Within DFT-r2SCAN, La on Al's site next to Zr on Al's site in α-Al2O3 [R-3c] is found to have a lowest energy found relative to the nearest-neighbour configuration for defects 3.85 Å apart in charge state +1 of 0.75 eV.

Within DFT-HSE06, the (110) surface of CsCu2Br3 [Cmcm] (ending in Br over Cs, from the bulk band edges) is found to have an ionization energy of 5.26 eV.

Within DFT-r2SCAN, a (10-10)-oriented β-tungsten disilicide surface (outermost layer W, subsurface 2 Si, from the bulk band edges) is found to have a CBM depth below vacuum of 3.90 eV.

Within r2SCAN+rVV10, aluminum thiophosphate [C2/m] is found to have a geometric thickness of one layer (without vdW radii) of 3.67 Å, an interlayer spacing in the crystal of 6.15 Å and a shortest interatomic distance between layers of 3.63 Å.

A chemically disordered alloy of AlₓMn₁₋ₓSb (x = 0.867) [F-43m] was studied in r2SCAN+rVV10, where its E_form equals -0.17 eV atom⁻¹.

Within r2SCAN+rVV10, a neutral Sb vacancy in Sb4Se3S3 [Pmc21] (site 2b at 0.5 0.42 0.94, Sb-rich) is found to have a ΔE_f of 2.29 eV.

A fluorine dopant on a selenium site in Ga₂Cu₂Se₃S [C2] (2a (0, 0.74, 0), allowed μ_i giving the lowest defect ΔH_f) was studied in r2SCAN with HSE06 band edges, where its formation energy at the VBM for charge state +1 equals 0.79 eV and its formation energy at the VBM for charge state -1 equals 2.99 eV.

Within r2SCAN with HSE06 band edges, a germanium vacancy defect in scheelite-type zirconium germanate is found to have a number of unpaired electrons per defect of charge +2 of 0.00, a number of unpaired electrons per defect of charge +1 of 1, a number of unpaired electrons per defect of charge 0 of 0.00, a number of unpaired electrons per defect of charge -1 of 1, a number of unpaired electrons per defect of charge -2 of 0.00 and a number of unpaired electrons per defect of charge -4 of 0.00.